* clean Cu(100) + 1.0 Cl/nm², recoil ejection of CuCl from the surface, kick along the outward normal to the group CuCl as a whole with ligands that it shared with its neighbours, which has 8 Cu-Cu and 3 Cl-Cu bonds to the surface and whose Cu lies 1.67 Å below the highest atom, 1.01 nm² cell at 0 K: DFT (r2SCAN) (remark: this method missed its lab check on differences between elements' cohesive energies) energy required to fully detach neutral CuCl without re-optimisation of either fragment 5.11 eV
* MgO(100) with each replaced O exchanged for 2 Cl, 0.7 per nm², starting from the bare surface, recoil ejection of Mg from the surface, outward normal kick, Mg site with 4 Mg-O and 1 Mg-Cl bonds to the surface, 2.45 Å down from the uppermost atom, 1.41 nm² surface cell at 0 K: RPBE on r2SCAN geometries (remark: not checked against measurements) energy to remove a neutral Mg atom to infinity without relaxation 8.80 eV
* dimerized Si(100) (2×1) carrying 5.1 I atoms/nm² on former H sites of an adlayer of one H per dimer atom, recoil ejection of I from the surface, PKA: outermost I with 1 I–Si bond to the surface, direction: outward normal, cell: 1.18 nm², temperature: 0 K: RPBE on r2SCAN geometries (remark: the same calculation in r2SCAN missed its lab check on differences between elements' cohesive energies) energy to remove a neutral I atom to infinity without relaxation 2.48 eV
* fluorinated monoclinic ZrO₂(-111) surface with 18.0 F atoms per nm², recoil ejection of ZrF from the surface, outward-normal kick to the whole ZrF group incl. shared ligands, 3 Zr-O, 3 Zr-F and 1 F-Zr bonds to the surface, Zr 2.30 Å below the highest atom, 1.33 nm² cell, 0 K: DFT (r2SCAN) (remark: not checked against measurements) energy required to fully detach neutral ZrF without re-optimisation of either fragment 18.63 eV
* Cl-covered Ge(111) with one Cl adsorbed on each first-layer Ge atom, recoil ejection of GeCl from the surface, whole GeCl group kicked along the outward surface normal, 3 Ge–Ge bonds to the surface, group's Ge atom 2.16 Å below the topmost atom, 1.25 nm² cell, 0 K: DFT (r2SCAN) (remark: this method missed its lab check on differences between elements' cohesive energies) energy required to fully detach neutral GeCl without re-optimisation of either fragment 4.76 eV
* bare θ-TaN(0001), ending in Ta, recoil ejection of N from the surface, kick along the outward normal to the N atom, which has 6 N-Ta bonds to the surface and lies 1.47 Å below the highest atom, 0.89 nm² cell at 0 K: r2SCAN+rVV10 on r2SCAN geometries (remark: not checked against measurements; r2SCAN probably overstates the slab's magnetism) energy to remove a neutral N atom to infinity without relaxation 9.45 eV
* α-cristobalite SiO2(101) with 4.9 single silanols per nm², then modified (added HCl: 0.6 per nm²), recoil ejection of H2O from the surface, kick along the outward normal to the group H2O as a whole, which has no covalent bonds to the surface and whose O lies 0.34 Å below the highest atom, 1.63 nm² cell at 0 K: RPBE on r2SCAN geometries (remark: not checked against measurements) energy required to fully detach neutral H₂O without re-optimisation of either fragment 0.40 eV
* aminated monoclinic HfO2(001), with 3.8 bridging NH2 and 3.8 bridging OH per nm², then modified (added HF: 5.7 per nm²), recoil ejection of F from the surface, F knocked outward at 0° to the surface normal, starting 2.32 Å below the highest atom, 1 F-Hf bond to the substrate, 1.06 nm² supercell at 0 K: HSE06 on r2SCAN geometries (remark: not checked against measurements) energy to remove a neutral F atom to infinity without relaxation 7.14 eV
* fluorinated α-Al2O3(0001), with 15.3 bridging F per nm², then modified (O replaced by 2 F: 4.4 per nm²), recoil ejection of AlF from the surface, outward normal recoil on the AlF moiety as a whole, bridging ligands shared with neighbours included, surface coordination 5 Al-F/1 F-Al, Al 1.17 Å down from the highest atom, 1.37 nm² surface cell, 0 K: HSE06 on r2SCAN geometries (remark: not checked against measurements) energy required to fully detach neutral AlF without re-optimisation of either fragment 15.38 eV
* clean Ru(0001) + 7.9 O/nm², recoil ejection of O from the surface, PKA: outermost O with 3 O–Ru bonds to the surface, direction: outward normal, cell: 0.76 nm², temperature: 0 K: DFT (r2SCAN) (remark: this method missed its lab check on differences between elements' cohesive energies) energy to remove a neutral O atom to infinity without relaxation 5.48 eV
* TiN (100) (bare starting surface, added oxygen coverage 22.4 nm⁻²), recoil ejection of O from the surface, PKA: outermost O with 2 O–Ti bonds to the surface, direction: outward normal, cell: 0.71 nm², temperature: 0 K: DFT (r2SCAN) (remark: not checked against measurements) energy to remove a neutral O atom to infinity without relaxation 8.79 eV
* clean Al(111) + 10.9 F/nm², recoil ejection of AlF from the surface, kick along the outward normal to the group AlF as a whole with ligands that it shared with its neighbours, which has 6 Al-Al and 1 F-Al bonds to the surface and whose Al lies 4.28 Å below the highest atom, 0.83 nm² cell at 0 K: DFT (r2SCAN) (remark: this method missed its lab check on differences between elements' cohesive energies) energy required to fully detach neutral AlF without re-optimisation of either fragment 4.59 eV
* clean Mo(110) + 1.2 Br/nm², recoil ejection of MoBr from the surface, kick along the outward normal to the group MoBr as a whole with ligands that it shared with its neighbours, which has 10 Mo-Mo and 2 Br-Mo bonds to the surface and whose Mo lies 2.09 Å below the highest atom, 0.84 nm² cell at 0 K: DFT (r2SCAN) (remark: this method missed its lab check on differences between elements' cohesive energies) energy required to fully detach neutral MoBr without re-optimisation of either fragment 8.30 eV
* reconstructed OH-terminated amorphous InGaZnO₄ surface with 0.9 HF/nm² added, recoil ejection of F from the surface, F knocked outward at 0° to the surface normal, starting 0.22 Å below the highest atom, 1 F-Ga bond to the substrate, 1.16 nm² supercell at 0 K: RPBE on r2SCAN geometries (remark: not checked against measurements; a learned potential made the glass) energy to remove a neutral F atom to infinity without relaxation 5.29 eV